Computed values

At the RPBE//rev-vdW-DF2 level, the reaction chd* → cyclo[CH2CHCHCHCHCH]* + H* on Mo(110) precovered with 10.7 F per nm² (1.12 nm² cell, chd: 1,3-cyclohexadiene) (remark: the layer has a lower arrangement that the search missed; the layer rearranges into a higher form than its reference, and a lower one may exist; any barrier to entering the layer is left out) shows an E_TS relative to the gas-phase reactant of 0.08 eV.

At the RPBE//rev-vdW-DF2 level, the elementary step *SiH3N(CH3)2 → *SiH2N(CH3)2 + *H on Si-terminated C54-TiSi2(111) in the presence of 1.7 preadsorbed C6H6 per nm² (cell cross-section 1.82 nm^2) (remark: any barrier to entering the layer is left out) shows an E_TS relative to the gas-phase reactant of 0.04 eV.

According to r²SCAN+rVV10//rev-vdW-DF2, the reaction Cu(hfac)2* → Cu(hfac)* + hfac* on Al-terminated θ-CuAl2(001) precovered with 1.6 CH3CH(CH2)CH3 per nm² (1.83 nm² cell, hfac: hexafluoroacetylacetonate) (remark: the same calculation in rev-vdW-DF2 missed its lab check on clean surfaces' barriers; the layer has a lower arrangement that the search missed; the saddle has no imaginary mode on a rigid slab; the surface itself rearranges) has an E_TS relative to the gas-phase reactant of -6.62 eV and a change in apparent activation energy relative to the clean surface, both measured from the gas phase of -0.65 eV.

At the r²SCAN+rVV10//rev-vdW-DF2 level, the reaction Rh(C2H4)2(acac)* → Rh(CH3C(O)CHC(CH2)O)(C2H4)2* + H* on Rh(111) precovered with 11.4 Al per nm² (1.57 nm² cell, acac: acetylacetonate) (remark: the same calculation in rev-vdW-DF2 missed its lab check on clean surfaces' barriers; the layer has a lower arrangement that the search missed; the barrier may be far too high, as the path may not begin at the reactant's lowest pose; the surface itself rearranges; the search may have missed a lower arrangement of the layer; the slab's lower magnetic state isn't used) shows an E_TS relative to the gas-phase reactant of -3.18 eV.